DFT results

According to transition-state theory on rev-vdW-DF2//r2SCAN+rVV10, the reaction Ru(tmm)(CO)3 → Ru(tmm)(CO)2* + CO* (Ru(tmm)(CO)3 = tricarbonyl(trimethylenemethane)ruthenium) at a full inhibitor layer of butylamine (bound by BuNH2 → C4H10N* + ½ H2; 5.6 per nm²) on clean TiN(100) surface (10 Pa gas pressure, 1.78 nm² cell) (remark: not checked against measurements; from a constrained structure, not a true saddle; its electronic state is in doubt; with estimated vibrations) has a log10 of the rate constant of the reaction from the adsorbed state in s⁻¹ (250 °C) of -29.1.
At the transition-state theory on optB88-vdW//r2SCAN+rVV10 level, the reaction [C2H5O]* + Hf(MeCp)2Me(OMe) → Me* + [C2H5O]Hf(MeCp)2(OMe) (Hf(MeCp)2Me(OMe) = methoxo(methyl)bis(methylcyclopentadienyl)hafnium) at a full inhibitor layer of ethanol (bound by EtOH → C2H5O* + ½ H2; 5.7 per nm²) on bare Ru(0001) (1.57 nm² cell, gas at 10 Pa) (remark: not checked against measurements; an unconfirmed saddle; with estimated vibrations) shows a log10 of the rate constant of the reaction from the adsorbed state in s⁻¹ (250 °C) of -8.8.
At the transition-state theory on rev-vdW-DF2//r2SCAN+rVV10 level, the reaction [C4H12NSi]* + Hf(NMe2)4 → NMe2* + [C4H12NSi]Hf(NMe2)3* (Hf(NMe2)4 = tetrakis(dimethylamido)hafnium) at a full inhibitor layer of bis(dimethylamino)dimethylsilane (bound by SiMe2(NMe2)2 → SiC4H12N* + C2H6N*; 1.3 per nm²) on clean W(110) (10 Pa gas pressure, 1.48 nm² cell) (remark: not checked against measurements; from a constrained structure, not a true saddle; with estimated vibrations) shows a log10 of the rate constant of the reaction from the adsorbed state in s⁻¹ (250 °C) of -20.6.
At the transition-state theory on optB88-vdW//r2SCAN+rVV10 level, the reaction [C2H2N3]* + MoO2Cl2 → Cl* + [C2H2N3]MoO2Cl at a full inhibitor layer of 1,2,4-triazole (bound by triazole + OH* → C2H2N3* + H2O; 3.4 per nm²), less one molecule per cell, on amorphous SiO2 with 4.1 OH per nm² (1.45 nm² cell, gas at 10 Pa) (remark: not checked against measurements; one patch of a glass that a learned potential made; the slab has a lower form; with estimated vibrations) shows a log10 of the rate constant of the reaction from the adsorbed state in s⁻¹ (400 °C) of 4.7.
According to transition-state theory on HSE06-D3(BJ)//r2SCAN+rVV10, the reaction N-H* + Ru(tmm)(CO)3 → N-Ru(CO)3(tmm·H)* (Ru(tmm)(CO)3 = tricarbonyl(trimethylenemethane)ruthenium) at a full inhibitor layer of methanesulfonic acid (bound by MeSO3H + NH2* → CH3SO3* + NH3; 3.4 per nm²), less one molecule per cell, on amorphous Si3N4 with 4.3 NH2 and 4.3 NH per nm² (1.16 nm² cell, gas at 10 Pa) (remark: not checked against measurements; its edge-sharing tetrahedra may be unusually reactive; one patch of a glass that a learned potential made; the slab has a lower form; with estimated vibrations) has a log10 of the rate constant of the reaction from the adsorbed state in s⁻¹ (250 °C) of -6.0.
According to transition-state theory on rev-vdW-DF2//r2SCAN+rVV10, the reaction MoO2Br2 → MoO2Br* + Br* on a-TiO2 (4.1 OH/nm²) (10 Pa gas pressure, 1.46 nm² cell) (remark: this method missed its lab check on sticking probabilities; one patch of a glass that a learned potential made; the saddle may be that of another motion; with estimated vibrations) has a log10 of the rate constant of the reaction from the adsorbed state in s⁻¹ (250 °C) of 11.0.
At the transition-state theory on rev-vdW-DF2//r2SCAN+rVV10 level, the reaction O-H* + Si(nBu)(OH)3 → O-Si(nBu)(OH)2* + H2O (Si(nBu)(OH)3 = butyltrihydroxysilane) on a-Al2O3 (7.2 OH/nm²) (10 Pa gas pressure, 1.11 nm² cell) (remark: this method missed its lab check on sticking probabilities; a lower path may exist; one patch of a glass that a learned potential made; the saddle covers only part of the step; the slab has a lower form; with estimated vibrations) shows a log10 of the rate constant of the reaction from the adsorbed state in s⁻¹ (250 °C) of 1.4.
At the transition-state theory on HSE06-D3(BJ)//r2SCAN+rVV10 level, the reaction [C2H3O2]* + Hf(NEtMe)4 → NEtMe* + [C2H3O2]Hf(NEtMe)3* (Hf(NEtMe)4 = tetrakis(ethylmethylamido)hafnium) at a full inhibitor layer of acetic acid (bound by AcOH + OH* → C2H3O2* + H2O; 6.7 per nm²), less one molecule per cell, on a-HfO2 (6.7 OH/nm²) (10 Pa gas pressure, 1.19 nm² cell) (remark: not checked against measurements; an unconfirmed saddle; crowded by its periodic images; one patch of a glass that a learned potential made; with estimated vibrations) shows a log10 of the rate constant of the reaction from the adsorbed state in s⁻¹ (250 °C) of -6.6.